DFT results

| Compound | System | Functional | Remark | Initial-state O 1s binding energy relative to the average for oxygen in the defect-free film [eV] | Initial-state oxygen 1s core-electron binding energy minus that of the same atom without the defect [eV] |
|---|---|---|---|---|---|
| a-InGaZnO4 at a low density of 4.75 g/cm³ | O atom (bonded to 2 In and 1 Ga; 3.62 Å from the defect) at interstitial H (charge -1; as a hydroxyl; nearest metals Zn at 2.4 Å, In at 2.7 Å, In at 2.8 Å, Zn at 2.9 Å and In at 2.9 Å) | r2SCAN | not checked against measurements; a learned potential made the glass; metals trap two of the electrons, and in HSE06 such forms are almost never as stable as charge +1; includes a lasting rearrangement of the glass; without the cell's charged background, about 0.2 eV higher per unit of positive charge; with the core hole its sign may differ | 0.05 | -0.13 |